Simulation summary

Calculations on a bromine dopant on an oxygen site (Br_O) in o-HfO2 (space group Pca21) (4a site, nearest neighbours 3 Hf + 1 O, d_avg = 2.21 Å) with DFT-r2SCAN (remark: this charge state isn't settled) yield a nearest-neighbour distance dNN of Br (neighbour: Hf), charge -4 of 2.47 angstrom, an off-center displacement of Br (charge state -4) of 0.28 angstrom, a nearest-neighbour distance dNN of Br (neighbour: Hf), charge -5 of 2.45 angstrom and an off-center displacement of Br (charge state -5) of 0.23 angstrom.